Calculated properties

Cd5Hg2S7 (#160) was studied in PET-OMat-S (machine-learned potential), where its frequency of the lowest Γ-point optical mode (negative values denote imaginary frequencies) equals 19.34 cm⁻¹. Within EAM (force field), Fe3CoPdNi (#156) is found to have a frequency of the lowest Γ-point optical mode (negative values denote imaginary frequencies) of 130.6 cm⁻¹. Co2NiAg3 (#156) was studied in MACE-MPA-0 (machine-learned potential), where its frequency of the lowest Γ-point optical mode (negative values denote imaginary frequencies) equals 35.70 cm⁻¹. C6H16Cu2N2O12 (P-1) (at 1.5 GPa) was studied in rVV10, where its frequency of the lowest Γ-point optical mode (negative values denote imaginary frequencies) equals 68.55 cm⁻¹.